Calculated properties

Calculations on FeO$_{10}$ScZn$_7$ in Pm, No. 6 with r²SCAN+U yield a net spin moment of 0.0 Bohr magnetons per atom. Calculations on C$_2$CuNi$_2$ in R$\bar{3}$m, No. 166 with r²SCAN+rVV10 (remark: the magnetic order is undecided) yield a net spin moment of 0.0 Bohr magnetons per atom. With r2SCAN, we obtain for BaSbTe$_3$ in P2$_1$/c, No. 14 a net spin moment of 0.0 Bohr magnetons per atom. With r²SCAN+U, we obtain for Mg2Fe3SbO9 in P63/mcm a net spin moment of 0.0 Bohr magnetons per atom. With r2SCAN, we obtain for NaAg3Hf2O6 in P6322 a net spin moment of 0.0 Bohr magnetons per atom. Calculations on As$_2$O$_4$V in P4$_2$/mbc, No. 135 with r2SCAN yield a net spin moment of 0.0 Bohr magnetons per atom. With r²SCAN+U, we obtain for Mg$_3$Mn$_3$Ni$_2$O$_8$ in C222, No. 21 (remark: the magnetic order is undecided) a net spin moment of 0.0 Bohr magnetons per atom. With r2SCAN, we obtain for C$_2$Cr$_4$GeIn in P6$_3$/mmc, No. 194 a net spin moment of 0.0 Bohr magnetons per atom. With r²SCAN+rVV10, we obtain for CO$_4$Zr in Pbca, No. 61 a net spin moment of 0.0 Bohr magnetons per atom. Calculations on N$_2$STi$_2$ in P6$_3$/mmc, No. 194 with r2SCAN yield a net spin moment of 0.0 Bohr magnetons per atom. Calculations on Cu$_2$HfMnS$_4$ in Pna2$_1$, No. 33 with r²SCAN+rVV10 yield a net spin moment of 0.0 Bohr magnetons per atom. With r2SCAN, we obtain for TbZrVO6 in C2/c (remark: 4f moments left out) a net spin moment of 0.0 Bohr magnetons per atom. Calculations on BaMn$_2$Sb$_2$ in I4/mmm, No. 139 with r²SCAN+rVV10 yield a net spin moment of 0.0 Bohr magnetons per atom. Calculations on Fe$_8$Nb$_7$Sb$_8$ in F$\bar{4}$3m, No. 216 with r2SCAN yield a net spin moment of 0.0 Bohr magnetons per atom. Calculations on Sr2MoO4 in I4/mmm with r²SCAN+U yield a net spin moment of 0.0 Bohr magnetons per atom. With r2SCAN, we obtain for DyMnSi in Cmcm, No. 63 (remark: 4f moments left out) a net spin moment of 0.0 Bohr magnetons per atom.